Relaxed structures from a DFT study of CF2 adsorbed on bare TaC(100)

They can include metastable forms and reference structures, such as a clean host or a free molecule. Learned potentials proposed many of the starting structures, and made any amorphous part.

A slab (C53F2Ta52), relaxed in r2SCAN+rVV10 with the first 52 atoms held:
107
Lattice="11.3545 0 0 0 11.3545 0 0 0 24" pbc="T T F"
C 0 0 5
Ta 2.184 0.437 5
C 4.367 0.873 5
Ta 6.551 1.31 5
C 8.734 1.747 5
Ta 10.918 2.184 5
C 1.747 2.62 5
Ta 3.93 3.057 5
C 6.114 3.494 5
Ta 8.298 3.93 5
C 10.481 4.367 5
Ta 1.31 4.804 5
C 3.494 5.241 5
Ta 5.677 5.677 5
C 7.861 6.114 5
Ta 10.044 6.551 5
C 0.873 6.987 5
Ta 3.057 7.424 5
C 5.241 7.861 5
Ta 7.424 8.298 5
C 9.608 8.734 5
Ta 0.437 9.171 5
C 2.62 9.608 5
Ta 4.804 10.044 5
C 6.987 10.481 5
Ta 9.171 10.918 5
Ta 0 0 7.227
C 2.184 0.437 7.227
Ta 4.367 0.873 7.227
C 6.551 1.31 7.227
Ta 8.734 1.747 7.227
C 10.918 2.184 7.227
Ta 1.747 2.62 7.227
C 3.93 3.057 7.227
Ta 6.114 3.494 7.227
C 8.298 3.93 7.227
Ta 10.481 4.367 7.227
C 1.31 4.804 7.227
Ta 3.494 5.241 7.227
C 5.677 5.677 7.227
Ta 7.861 6.114 7.227
C 10.044 6.551 7.227
Ta 0.873 6.987 7.227
C 3.057 7.424 7.227
Ta 5.241 7.861 7.227
C 7.424 8.298 7.227
Ta 9.608 8.734 7.227
C 0.437 9.171 7.227
Ta 2.62 9.608 7.227
C 4.804 10.044 7.227
Ta 6.987 10.481 7.227
C 9.171 10.918 7.227
Ta 2.176 0.438 9.396
Ta 6.601 1.298 9.402
Ta 10.867 2.167 9.403
Ta 3.938 3.062 9.372
Ta 8.31 3.888 9.39
Ta 1.319 4.807 9.387
Ta 5.659 5.679 9.377
Ta 10.045 6.543 9.369
Ta 3.051 7.417 9.38
Ta 7.433 8.324 9.41
Ta 0.413 9.165 9.397
Ta 4.806 10.036 9.376
C 4.375 0.875 9.47
C 8.734 1.742 9.5
C 1.742 2.62 9.471
C 6.116 3.489 9.471
C 10.486 4.362 9.467
C 3.491 5.238 9.47
C 7.857 6.108 9.463
C 0.87 6.988 9.475
C 5.241 7.858 9.468
C 9.607 8.732 9.48
C 2.616 9.606 9.472
C 6.986 10.483 9.504
Ta 9.156 10.935 9.54
C 0 11.352 9.471
Ta 0.113 0.033 11.535
Ta 4.345 0.879 11.53
Ta 1.766 2.643 11.527
Ta 6.088 3.501 11.528
Ta 10.506 4.386 11.528
Ta 3.492 5.24 11.533
Ta 7.845 6.1 11.517
Ta 0.887 6.981 11.539
Ta 5.235 7.837 11.53
Ta 2.632 9.592 11.531
C 7.381 8.23 11.62
Ta 9.632 8.654 11.602
Ta 6.91 10.484 11.638
C 2.21 0.439 11.735
C 6.552 1.309 11.702
C 10.943 2.191 11.684
C 3.937 3.058 11.71
C 8.296 3.945 11.686
C 1.311 4.803 11.718
C 5.673 5.676 11.709
C 10.041 6.54 11.726
C 3.046 7.42 11.714
C 0.434 9.172 11.729
C 4.803 10.04 11.728
C 9.23 10.94 11.736
Ta 8.722 1.87 11.822
C 8.725 10.24 12.891
F 8.741 1.821 13.713
F 9.142 10.587 14.148

A slab (C53F2Ta52), relaxed in r2SCAN+rVV10 with the first 52 atoms held:
107
Lattice="11.3545 0 0 0 11.3545 0 0 0 24" pbc="T T F"
C 0 0 5
Ta 2.184 0.437 5
C 4.367 0.873 5
Ta 6.551 1.31 5
C 8.734 1.747 5
Ta 10.918 2.184 5
C 1.747 2.62 5
Ta 3.93 3.057 5
C 6.114 3.494 5
Ta 8.298 3.93 5
C 10.481 4.367 5
Ta 1.31 4.804 5
C 3.494 5.241 5
Ta 5.677 5.677 5
C 7.861 6.114 5
Ta 10.044 6.551 5
C 0.873 6.987 5
Ta 3.057 7.424 5
C 5.241 7.861 5
Ta 7.424 8.298 5
C 9.608 8.734 5
Ta 0.437 9.171 5
C 2.62 9.608 5
Ta 4.804 10.044 5
C 6.987 10.481 5
Ta 9.171 10.918 5
Ta 0 0 7.227
C 2.184 0.437 7.227
Ta 4.367 0.873 7.227
C 6.551 1.31 7.227
Ta 8.734 1.747 7.227
C 10.918 2.184 7.227
Ta 1.747 2.62 7.227
C 3.93 3.057 7.227
Ta 6.114 3.494 7.227
C 8.298 3.93 7.227
Ta 10.481 4.367 7.227
C 1.31 4.804 7.227
Ta 3.494 5.241 7.227
C 5.677 5.677 7.227
Ta 7.861 6.114 7.227
C 10.044 6.551 7.227
Ta 0.873 6.987 7.227
C 3.057 7.424 7.227
Ta 5.241 7.861 7.227
C 7.424 8.298 7.227
Ta 9.608 8.734 7.227
C 0.437 9.171 7.227
Ta 2.62 9.608 7.227
C 4.804 10.044 7.227
Ta 6.987 10.481 7.227
C 9.171 10.918 7.227
Ta 2.189 0.412 9.397
Ta 6.548 1.319 9.387
Ta 10.916 2.175 9.396
Ta 3.938 3.051 9.38
Ta 8.293 3.938 9.372
Ta 1.319 4.806 9.375
Ta 5.676 5.659 9.377
Ta 10.057 6.602 9.402
Ta 3.031 7.433 9.41
Ta 7.466 8.31 9.39
Ta 4.811 10.045 9.369
Ta 9.187 10.867 9.402
C 0.003 0 9.471
C 4.367 0.87 9.475
C 8.735 1.742 9.471
C 1.748 2.616 9.472
C 6.117 3.492 9.47
C 10.48 4.375 9.47
C 3.496 5.241 9.468
C 7.866 6.116 9.471
C 0.871 6.986 9.504
C 5.246 7.857 9.463
C 9.612 8.734 9.5
Ta 0.42 9.156 9.541
C 2.622 9.607 9.48
C 6.992 10.486 9.467
Ta 11.322 0.114 11.535
Ta 4.373 0.887 11.539
Ta 8.711 1.766 11.527
Ta 1.763 2.633 11.531
Ta 6.114 3.493 11.533
Ta 10.476 4.345 11.53
Ta 3.517 5.236 11.53
Ta 7.854 6.088 11.528
Ta 5.254 7.845 11.517
Ta 6.969 10.506 11.528
Ta 0.869 6.91 11.638
C 3.124 7.381 11.62
Ta 2.7 9.632 11.603
C 2.182 0.434 11.729
C 6.551 1.312 11.717
C 10.915 2.21 11.735
C 3.934 3.046 11.714
C 8.296 3.937 11.71
C 1.315 4.804 11.727
C 5.679 5.673 11.709
C 10.045 6.552 11.702
C 7.408 8.296 11.686
C 0.413 9.23 11.735
C 4.814 10.041 11.726
C 9.163 10.943 11.684
Ta 9.484 8.722 11.821
C 1.112 8.726 12.89
F 9.531 8.741 13.713
F 0.762 9.143 14.147

A slab (C53F2Ta52), relaxed in rev-vdW-DF2 with the first 52 atoms held:
107
Lattice="11.3795 0 0 0 11.3795 0 0 0 24.0528" pbc="T T F"
C 0 0 5.011
Ta 2.189 0.438 5.011
C 4.377 0.875 5.011
Ta 6.565 1.313 5.011
C 8.753 1.751 5.011
Ta 10.942 2.189 5.011
C 1.751 2.626 5.011
Ta 3.939 3.064 5.011
C 6.128 3.502 5.011
Ta 8.316 3.939 5.011
C 10.504 4.377 5.011
Ta 1.313 4.815 5.011
C 3.502 5.253 5.011
Ta 5.69 5.69 5.011
C 7.878 6.128 5.011
Ta 10.066 6.565 5.011
C 0.875 7.002 5.011
Ta 3.064 7.44 5.011
C 5.253 7.878 5.011
Ta 7.44 8.316 5.011
C 9.629 8.753 5.011
Ta 0.438 9.191 5.011
C 2.626 9.629 5.011
Ta 4.815 10.066 5.011
C 7.002 10.504 5.011
Ta 9.191 10.942 5.011
Ta 0 0 7.243
C 2.189 0.438 7.243
Ta 4.377 0.875 7.243
C 6.565 1.313 7.243
Ta 8.753 1.751 7.243
C 10.942 2.189 7.243
Ta 1.751 2.626 7.243
C 3.939 3.064 7.243
Ta 6.128 3.502 7.243
C 8.316 3.939 7.243
Ta 10.504 4.377 7.243
C 1.313 4.815 7.243
Ta 3.502 5.253 7.243
C 5.69 5.69 7.243
Ta 7.878 6.128 7.243
C 10.066 6.565 7.243
Ta 0.875 7.002 7.243
C 3.064 7.44 7.243
Ta 5.253 7.878 7.243
C 7.44 8.316 7.243
Ta 9.629 8.753 7.243
C 0.438 9.191 7.243
Ta 2.626 9.629 7.243
C 4.815 10.066 7.243
Ta 7.002 10.504 7.243
C 9.191 10.942 7.243
Ta 2.188 0.432 9.407
Ta 6.565 1.313 9.409
Ta 10.942 2.194 9.407
Ta 3.939 3.062 9.414
Ta 8.311 3.937 9.413
Ta 1.298 4.859 9.443
Ta 5.683 5.691 9.409
Ta 10.112 6.57 9.444
C 0.875 7.003 9.448
Ta 3.018 7.435 9.443
Ta 7.447 8.315 9.409
Ta 0.452 9.146 9.443
Ta 4.82 10.068 9.413
Ta 9.191 10.944 9.414
C 4.375 0.876 9.496
C 8.755 1.75 9.496
C 1.748 2.632 9.494
C 6.125 3.504 9.496
C 10.501 4.377 9.5
C 3.498 5.251 9.5
C 7.884 6.129 9.493
C 5.247 7.876 9.493
C 9.632 8.754 9.5
C 2.629 9.629 9.5
C 7.005 10.501 9.496
C 0.002 11.373 9.494
Ta 4.376 0.881 11.567
Ta 8.754 1.745 11.567
Ta 1.747 2.628 11.566
Ta 6.132 3.501 11.566
Ta 10.495 4.368 11.576
Ta 3.512 5.243 11.571
Ta 7.879 6.129 11.566
Ta 5.251 7.877 11.566
Ta 9.618 8.762 11.571
Ta 2.635 9.637 11.576
Ta 6.999 10.504 11.566
Ta 0.004 11.377 11.566
C 2.191 0.44 11.736
C 6.565 1.313 11.741
C 10.939 2.186 11.736
C 3.937 3.062 11.738
C 8.311 3.937 11.736
C 1.311 4.789 11.73
C 5.688 5.689 11.74
C 10.043 6.554 11.73
Ta 0.875 7.003 11.733
C 3.087 7.451 11.73
C 7.442 8.316 11.739
C 0.44 9.217 11.73
C 4.82 10.068 11.736
C 9.193 10.943 11.738
C 0.875 7.003 13.886
F 0.292 6.108 14.691
F 1.458 7.898 14.691

A slab (C53F2Ta52), relaxed in vdW-DF2 with the first 52 atoms held:
107
Lattice="11.6168 0 0 0 11.6168 0 0 0 24.5544" pbc="T T F"
C 0 0 5.115
Ta 2.235 0.447 5.115
C 4.468 0.893 5.115
Ta 6.702 1.34 5.115
C 8.936 1.787 5.115
Ta 11.17 2.235 5.115
C 1.787 2.68 5.115
Ta 4.021 3.128 5.115
C 6.255 3.575 5.115
Ta 8.49 4.021 5.115
C 10.723 4.468 5.115
Ta 1.34 4.915 5.115
C 3.575 5.362 5.115
Ta 5.808 5.808 5.115
C 8.043 6.255 5.115
Ta 10.276 6.702 5.115
C 0.893 7.148 5.115
Ta 3.128 7.596 5.115
C 5.362 8.043 5.115
Ta 7.596 8.49 5.115
C 9.83 8.936 5.115
Ta 0.447 9.383 5.115
C 2.68 9.83 5.115
Ta 4.915 10.276 5.115
C 7.148 10.723 5.115
Ta 9.383 11.17 5.115
Ta 0 0 7.394
C 2.235 0.447 7.394
Ta 4.468 0.893 7.394
C 6.702 1.34 7.394
Ta 8.936 1.787 7.394
C 11.17 2.235 7.394
Ta 1.787 2.68 7.394
C 4.021 3.128 7.394
Ta 6.255 3.575 7.394
C 8.49 4.021 7.394
Ta 10.723 4.468 7.394
C 1.34 4.915 7.394
Ta 3.575 5.362 7.394
C 5.808 5.808 7.394
Ta 8.043 6.255 7.394
C 10.276 6.702 7.394
Ta 0.893 7.148 7.394
C 3.128 7.596 7.394
Ta 5.362 8.043 7.394
C 7.596 8.49 7.394
Ta 9.83 8.936 7.394
C 0.447 9.383 7.394
Ta 2.68 9.83 7.394
C 4.915 10.276 7.394
Ta 7.148 10.723 7.394
C 9.383 11.17 7.394
Ta 2.233 0.441 9.59
Ta 6.702 1.34 9.594
Ta 11.171 2.24 9.59
Ta 4.023 3.121 9.599
Ta 8.48 4.017 9.598
Ta 1.32 4.978 9.636
Ta 5.802 5.811 9.592
Ta 10.34 6.71 9.637
Ta 3.064 7.587 9.637
Ta 7.602 8.487 9.592
Ta 0.467 9.319 9.636
Ta 4.924 10.28 9.598
Ta 9.381 11.176 9.599
C 4.465 0.894 9.716
C 8.939 1.787 9.716
C 1.784 2.688 9.71
C 6.253 3.578 9.716
C 10.718 4.466 9.719
C 3.572 5.359 9.719
C 8.049 6.257 9.709
C 0.894 7.149 9.661
C 5.355 8.04 9.709
C 9.832 8.939 9.719
C 2.686 9.831 9.719
C 7.151 10.72 9.716
C 0.003 11.61 9.71
Ta 4.465 0.904 11.816
Ta 8.939 1.777 11.816
Ta 1.779 2.684 11.81
Ta 6.265 3.574 11.815
Ta 10.71 4.456 11.824
Ta 3.591 5.347 11.818
Ta 8.045 6.259 11.81
Ta 5.359 8.039 11.81
Ta 9.813 8.951 11.818
Ta 2.694 9.841 11.824
Ta 7.139 10.723 11.815
Ta 0.008 11.613 11.81
C 2.237 0.449 11.98
C 6.702 1.34 11.986
C 11.167 2.232 11.98
C 4.018 3.127 11.981
C 8.483 4.02 11.979
C 1.337 4.887 11.967
C 5.805 5.808 11.983
C 10.25 6.688 11.967
Ta 0.894 7.149 12.041
C 3.154 7.609 11.967
C 7.599 8.49 11.983
C 0.45 9.411 11.967
C 4.921 10.278 11.979
C 9.386 11.171 11.981
C 0.893 7.149 14.205
F 0.298 6.239 15.028
F 1.488 8.059 15.027

A slab (C53F2Ta52), relaxed in rev-vdW-DF2 with the first 52 atoms held:
107
Lattice="11.3795 0 0 0 11.3795 0 0 0 24.0528" pbc="T T F"
C 0 0 5.011
Ta 2.189 0.438 5.011
C 4.377 0.875 5.011
Ta 6.565 1.313 5.011
C 8.753 1.751 5.011
Ta 10.942 2.189 5.011
C 1.751 2.626 5.011
Ta 3.939 3.064 5.011
C 6.128 3.502 5.011
Ta 8.316 3.939 5.011
C 10.504 4.377 5.011
Ta 1.313 4.815 5.011
C 3.502 5.253 5.011
Ta 5.69 5.69 5.011
C 7.878 6.128 5.011
Ta 10.066 6.565 5.011
C 0.875 7.002 5.011
Ta 3.064 7.44 5.011
C 5.253 7.878 5.011
Ta 7.44 8.316 5.011
C 9.629 8.753 5.011
Ta 0.438 9.191 5.011
C 2.626 9.629 5.011
Ta 4.815 10.066 5.011
C 7.002 10.504 5.011
Ta 9.191 10.942 5.011
Ta 0 0 7.243
C 2.189 0.438 7.243
Ta 4.377 0.875 7.243
C 6.565 1.313 7.243
Ta 8.753 1.751 7.243
C 10.942 2.189 7.243
Ta 1.751 2.626 7.243
C 3.939 3.064 7.243
Ta 6.128 3.502 7.243
C 8.316 3.939 7.243
Ta 10.504 4.377 7.243
C 1.313 4.815 7.243
Ta 3.502 5.253 7.243
C 5.69 5.69 7.243
Ta 7.878 6.128 7.243
C 10.066 6.565 7.243
Ta 0.875 7.002 7.243
C 3.064 7.44 7.243
Ta 5.253 7.878 7.243
C 7.44 8.316 7.243
Ta 9.629 8.753 7.243
C 0.438 9.191 7.243
Ta 2.626 9.629 7.243
C 4.815 10.066 7.243
Ta 7.002 10.504 7.243
C 9.191 10.942 7.243
Ta 2.211 0.433 9.432
Ta 6.542 1.315 9.418
Ta 10.939 2.194 9.397
Ta 3.935 3.062 9.399
Ta 8.315 3.941 9.401
Ta 1.312 4.816 9.403
Ta 5.69 5.683 9.413
Ta 10.055 6.608 9.42
Ta 3.055 7.467 9.416
Ta 7.48 8.323 9.424
Ta 0.396 9.184 9.408
Ta 9.194 10.89 9.416
C 0.001 0.006 9.489
C 4.377 0.88 9.509
C 8.751 1.741 9.491
C 1.746 2.628 9.489
C 6.128 3.501 9.492
C 10.501 4.386 9.491
C 3.499 5.261 9.492
C 7.877 6.123 9.494
C 0.874 7.002 9.497
C 5.259 7.874 9.489
C 9.627 8.752 9.511
C 2.613 9.63 9.503
Ta 4.798 10.079 9.518
C 7.004 10.505 9.489
Ta 11.366 0.022 11.556
Ta 4.377 0.949 11.645
Ta 8.753 1.768 11.554
Ta 1.732 2.634 11.558
Ta 6.133 3.51 11.565
Ta 10.505 4.371 11.555
Ta 3.488 5.245 11.559
Ta 7.895 6.109 11.564
Ta 0.876 6.986 11.567
Ta 5.282 7.777 11.55
Ta 2.557 9.608 11.636
Ta 7.098 10.511 11.554
C 2.133 0.477 11.66
C 10.939 2.194 11.727
C 3.934 3.066 11.749
C 8.317 3.933 11.737
C 1.309 4.824 11.734
C 5.69 5.671 11.749
C 10.069 6.552 11.716
C 7.432 8.305 11.709
C 0.444 9.196 11.724
C 9.197 10.955 11.721
C 6.568 1.297 11.757
C 3.072 7.447 11.754
Ta 9.647 8.736 11.839
C 4.86 10.031 11.753
C 4.167 10.495 12.92
F 9.633 8.744 13.753
F 4.671 10.148 14.172

A slab (C53F2Ta52), relaxed in vdW-DF2 with the first 52 atoms held:
107
Lattice="11.6168 0 0 0 11.6168 0 0 0 24.5544" pbc="T T F"
C 0 0 5.115
Ta 2.235 0.447 5.115
C 4.468 0.893 5.115
Ta 6.702 1.34 5.115
C 8.936 1.787 5.115
Ta 11.17 2.235 5.115
C 1.787 2.68 5.115
Ta 4.021 3.128 5.115
C 6.255 3.575 5.115
Ta 8.49 4.021 5.115
C 10.723 4.468 5.115
Ta 1.34 4.915 5.115
C 3.575 5.362 5.115
Ta 5.808 5.808 5.115
C 8.043 6.255 5.115
Ta 10.276 6.702 5.115
C 0.893 7.148 5.115
Ta 3.128 7.596 5.115
C 5.362 8.043 5.115
Ta 7.596 8.49 5.115
C 9.83 8.936 5.115
Ta 0.447 9.383 5.115
C 2.68 9.83 5.115
Ta 4.915 10.276 5.115
C 7.148 10.723 5.115
Ta 9.383 11.17 5.115
Ta 0 0 7.394
C 2.235 0.447 7.394
Ta 4.468 0.893 7.394
C 6.702 1.34 7.394
Ta 8.936 1.787 7.394
C 11.17 2.235 7.394
Ta 1.787 2.68 7.394
C 4.021 3.128 7.394
Ta 6.255 3.575 7.394
C 8.49 4.021 7.394
Ta 10.723 4.468 7.394
C 1.34 4.915 7.394
Ta 3.575 5.362 7.394
C 5.808 5.808 7.394
Ta 8.043 6.255 7.394
C 10.276 6.702 7.394
Ta 0.893 7.148 7.394
C 3.128 7.596 7.394
Ta 5.362 8.043 7.394
C 7.596 8.49 7.394
Ta 9.83 8.936 7.394
C 0.447 9.383 7.394
Ta 2.68 9.83 7.394
C 4.915 10.276 7.394
Ta 7.148 10.723 7.394
C 9.383 11.17 7.394
Ta 2.271 0.436 9.636
Ta 6.668 1.342 9.603
Ta 11.165 2.24 9.576
Ta 4.017 3.118 9.581
Ta 8.491 4.026 9.58
Ta 1.34 4.91 9.584
Ta 5.806 5.802 9.597
Ta 10.261 6.765 9.607
Ta 3.118 7.635 9.601
Ta 7.651 8.499 9.616
Ta 0.392 9.373 9.594
Ta 9.389 11.094 9.604
C -0.001 0.008 9.704
C 4.472 0.901 9.727
C 8.932 1.779 9.708
C 1.78 2.682 9.704
C 6.257 3.576 9.711
C 10.72 4.479 9.708
C 3.57 5.369 9.711
C 8.043 6.25 9.713
C 0.894 7.145 9.718
C 5.37 8.036 9.707
C 9.831 8.934 9.722
C 2.662 9.828 9.717
Ta 4.892 10.293 9.741
C 7.152 10.724 9.707
Ta 11.593 0.035 11.8
Ta 8.929 1.818 11.797
Ta 1.76 2.686 11.803
Ta 6.266 3.598 11.813
Ta 10.725 4.461 11.799
Ta 3.551 5.349 11.806
Ta 8.072 6.235 11.81
Ta 0.893 7.116 11.815
Ta 5.404 7.913 11.798
Ta 7.276 10.727 11.803
C 2.163 0.495 11.886
Ta 4.486 0.996 11.903
Ta 2.584 9.791 11.889
C 6.704 1.322 12.004
C 11.166 2.241 11.972
C 4.016 3.13 11.999
C 8.491 4.014 11.982
C 1.337 4.925 11.979
C 5.811 5.787 11.996
C 10.28 6.692 11.965
C 3.137 7.602 12.001
C 7.591 8.477 11.952
C 0.449 9.386 11.976
C 4.961 10.237 11.989
C 9.39 11.181 11.967
Ta 9.866 8.907 12.132
C 4.268 10.703 13.14
F 9.84 8.922 14.071
F 4.79 10.337 14.427
